{"formula": "rhombohedral Ru₂Cu", "sg": "R32", "case": "lattice parameters set to Ru₂Pt values", "xc": "optB88-vdW", "computed band gap [eV]": 0.0}